m-HfO2, calcium–titanium defect pair (Ca_Hf–Ti_Hf), charge -1, spin 1/2, about C1 symmetry, nucleus: O with 3 Hf at 2.05 to 2.13 Å, 2.73 Å from the atom with the most spin
functional: DFT-HSE06
remark: this charge is never the stable one
¹⁷O principal hyperfine coupling constant (smallest in magnitude): -0.45 MHz
¹⁷O principal hyperfine coupling constant (middle by magnitude): -0.58 MHz
oxygen-17 hyperfine interaction tensor eigenvalue farthest from zero: -11.3 MHz
core spin-polarisation contribution to A_iso(¹⁷O): 2.79 MHz

α-Al2O3 (space group R-3c), interstitial Ir, charge -2, spin 1/2, about C1 symmetry, nucleus: O with 4 Al at 1.81 to 2.14 Å, 4.48 Å from the atom with the most spin
functional: DFT-HSE06
remark: a lower, rearranged state exists
¹⁷O principal hyperfine coupling constant (smallest in magnitude): -8.17 MHz
¹⁷O principal hyperfine coupling constant (middle by magnitude): -8.25 MHz
oxygen-17 hyperfine interaction tensor eigenvalue farthest from zero: -14.7 MHz
core spin-polarisation contribution to A_iso(¹⁷O): 1.50 MHz